Simulation summary

Q: What does r²SCAN+rVV10 give for amorphous Si2N2O with 1.7 NH2, 3.4 OH and 3.4 NH per nm², after adsorbing 5.1 HF per nm² (1.18 nm² cell) (remark: a rebuilt layer, which a real surface needn't reach; from a provisional projection; one patch of a glass that a learned potential made; the starting surface has a lower form)?
A: The mean ICOHP of the intact back bonds to N, O before the modification (surface Si bonded to 1 F of the added atoms) is -8.61 eV and the mean ICOHP of the intact back bonds to N, O after the modification (surface Si bonded to 1 F of the added atoms) is -8.98 eV.